DFT results

According to DFT (r2SCAN), intermetallic Ta3W3Mo2 in #2 has a lattice constant a of 3.204 Å, a lattice constant b of 4.551 Å and a lattice constant c of 9.466 Å.

At the DFT (r2SCAN) level, ZrTa2Si2 (zirconium tantalum silicide) in #127 shows a lattice constant a of 6.877 Å, a lattice constant c of 3.486 Å, a density of 10.26 g/cm³, a mean distance to the nearest neighbour of 2.575 Å and a shortest distance between two atoms of 2.425 Å.

At the DFT (r2SCAN) level, Ge_As in HfTiAsP in #164 (sublattice concentration 1/8) shows a lattice constant a of 3.640 Å, a lattice constant c of 12.23 Å, a mean distance from the doped site to its 6 nearest neighbours of 2.696 Å and a change in volume per atom of 0.133 %.

At the DFT (r2SCAN) level, intermetallic Ti3RhZn2 in #99 shows a lattice constant a of 3.142 Å, a lattice constant c of 9.244 Å, a density of 6.867 g/cm³, a mean distance to the nearest neighbour of 2.671 Å and a shortest distance between two atoms of 2.593 Å.

According to DFT (r2SCAN), Cl_Te in D4-ordered AgSbTe2 (12.5% Cl-doped) has a lattice constant a of 12.16 Å.

At the DFT (r2SCAN) level, Ag_Au (5-fold site) in Ba2Au3CuAs4 (barium gold copper arsenide) in #21 (sublattice concentration 1/9) shows a lattice constant a of 6.556 Å, a lattice constant b of 6.581 Å, a lattice constant c of 10.45 Å, a mean distance from the doped site to its 5 nearest neighbours of 2.678 Å and a change in volume per atom of 0.094 %.

At the DFT (r2SCAN) level, P substituting for N (5-fold site) in Nb4N5 in I4/m (1 in 20) shows a lattice constant a of 6.918 Å, a lattice constant c of 4.332 Å, a mean distance from the doped site to its 5 nearest neighbours of 2.419 Å and a change in volume per atom of 2.337 %.

According to DFT (r2SCAN), ScZr2In3 in Cmmm has a lattice constant a of 4.447 Å, a lattice constant b of 13.37 Å and a lattice constant c of 4.433 Å.

According to DFT (r2SCAN), Mo_Nb in Nb3Te4 (niobium telluride) in #176 (sublattice concentration 1/12) has a lattice constant a of 10.78 Å, a lattice constant c of 3.657 Å, a mean distance from the doped site to its 8 nearest neighbours of 2.843 Å and a change in volume per atom of -0.423 %.

At the DFT (r2SCAN) level, Cs substituting for Rb (5-fold site) in Rb2SiS3 in C2/m (1 in 12) shows a lattice constant a of 13.39 Å, a lattice constant b of 6.920 Å, a lattice constant c of 9.674 Å, a mean distance from the doped site to its 5 nearest neighbours of 3.545 Å and a change in volume per atom of 1.006 %.

At the DFT (r2SCAN) level, Pt2Au2Cu3 in P-1 shows a lattice constant a of 2.793 Å, a lattice constant b of 6.034 Å and a lattice constant c of 6.714 Å.

At the hybrid DFT (HSE06) level, Pd substituting for Si in Si2N2O in Cmc21 (1 in 24) shows a lattice constant a of 8.943 Å, a lattice constant b of 5.503 Å, a lattice constant c of 4.867 Å, a mean distance from the doped site to its 4 nearest neighbours of 1.949 Å and a change in volume per atom of 0.674 %.

At the DFT (r2SCAN) level, BaPd2Ge (barium palladium germanide) in #194 shows a lattice constant a of 4.396 Å, a lattice constant c of 11.26 Å, a density of 7.450 g/cm³, a mean distance to the nearest neighbour of 2.768 Å and a shortest distance between two atoms of 2.586 Å.

According to DFT (PBEsol), intermetallic Fe12PtPd3 in #229 has a lattice constant a of 7.338 Å.

According to DFT (PBEsol), Ba_Nb in ilmenite LiNbO3 (sublattice concentration 1/8) has a lattice constant a of 5.294 Å, a lattice constant c of 14.39 Å, a mean distance from the doped site to its 6 nearest neighbours of 2.618 Å and a change in volume per atom of 5.387 %.

At the DFT (r2SCAN) level, Pb substituting for Ag in YbAgSe2 in P212121 (1 in 8) shows a lattice constant a of 4.209 Å, a lattice constant b of 6.824 Å, a lattice constant c of 13.84 Å, a mean distance from the doped site to its 4 nearest neighbours of 2.914 Å and a change in volume per atom of 1.847 %.

At the DFT (PBEsol) level, intermetallic ErRu2Sn in #139 shows a lattice constant a of 4.578 Å, a lattice constant c of 6.477 Å, a density of 11.94 g/cm³, a mean distance to the nearest neighbour of 2.804 Å and a mean distance from Ru to its 8 nearest neighbours of 2.804 Å.

According to hybrid DFT (HSE06), Rb2MoOBr5 in I4mm has a lattice constant a of 7.615 Å and a lattice constant c of 10.39 Å.

According to hybrid DFT (HSE06), Al_B in SrCu2B2O6 in #140 (sublattice concentration 1/8) (remark: not the ground state) has a lattice constant a of 9.070 Å, a lattice constant c of 6.776 Å, a mean distance from the doped site to its 3 nearest neighbours of 1.677 Å and a change in volume per atom of 1.333 %.

At the DFT (r2SCAN) level, intermetallic FeCu2Al4 in #139 shows a lattice constant a of 4.056 Å and a lattice constant c of 11.67 Å.

At the DFT (PBEsol) level, intermetallic TaWCo4 in #164 shows a lattice constant a of 4.652 Å, a lattice constant c of 7.607 Å, a density of 13.99 g/cm³, a mean distance to the nearest neighbour of 2.437 Å and a shortest distance between two atoms of 2.308 Å.

At the DFT (r2SCAN) level, Hf3ZrO8 in Pmm2 shows a lattice constant a of 3.572 Å, a lattice constant b of 7.142 Å and a lattice constant c of 5.187 Å.

At the DFT (r2SCAN) level, Ga3B2P3Sb2 in #160 shows a lattice constant a of 3.793 Å and a lattice constant c of 47.16 Å.

According to DFT (PBEsol), Pt_Co (8-fold site) in intermetallic Sc3TaCo4 in #123 (sublattice concentration 1/16) has a lattice constant a of 3.074 Å, a lattice constant c of 12.47 Å, a mean distance from the doped site to its 8 nearest neighbours of 2.724 Å and a change in volume per atom of 1.220 %.

At the hybrid DFT (HSE06) level, S_Se (next to 3 Na, 2 Sc and 1 Y) in Na2YScSe4 (sodium yttrium scandium selenide) in #10 (4.17% S-doped) shows a lattice constant a of 6.965 Å, a lattice constant b of 4.020 Å, a lattice constant c of 7.308 Å, a mean distance from the doped site to its 6 nearest neighbours of 2.859 Å and a change in volume per atom of -0.492 %.

According to DFT (PBEsol), intermetallic InBi in #129 has a lattice constant a of 4.896 Å and a lattice constant c of 4.871 Å. In experiments on it, a = 5.015, c = 4.771 Å (B10).

According to DFT (r2SCAN), Ni_Ag in intermetallic BaSrPdAg in #216 (sublattice concentration 1/8) has a lattice constant a of 7.745 Å, a mean distance from the doped site to its 8 nearest neighbours of 3.255 Å and a change in volume per atom of -1.394 %.

At the DFT (r2SCAN) level, SnSi2Ge3 in P-4m2 shows a lattice constant a of 4.048 Å and a lattice constant c of 17.28 Å.

At the DFT (r2SCAN) level, a substitutional vanadium impurity at the titanium site in intermetallic TiNbCo6 in #225 (sublattice concentration 1/4) shows a lattice constant a of 7.130 Å, a mean distance from the doped site to its 12 nearest neighbours of 2.486 Å and a change in volume per atom of -0.617 %.

At the DFT (r2SCAN) level, CuHg2BSe4 in #82 shows a lattice constant a of 5.775 Å and a lattice constant c of 10.77 Å.

At the r2SCAN+D3(BJ) level, TaPt2S3Se3 in #8 shows a lattice constant a of 12.91 Å, a lattice constant b of 3.555 Å, a lattice constant c of 8.380 Å, a density of 8.103 g/cm³, a mean distance to the nearest neighbour of 2.425 Å and a β of the conventional cell of 105.6 °.

At the DFT (PBEsol) level, YFeB in P4/nmm shows a lattice constant a of 3.513 Å, a lattice constant c of 7.560 Å, a density of 5.537 g/cm³, a mean distance to the nearest neighbour of 2.277 Å and a shortest distance between two atoms of 2.014 Å.